First-principles data

clean Ge(001)-(2×1) surface, reaction Si2H6(g) → Si2H5* + H* (dissociative adsorption) at neighbouring atoms of two dimers in one row (bare Ge and bare Ge), in-plane supercell area 2.56 nm² by r2SCAN+rVV10 → Si-Ge internuclear distance across the new bond in the optimized product structure 2.39 Å, H-Ge internuclear distance across the new bond in the optimized product structure 1.55 Å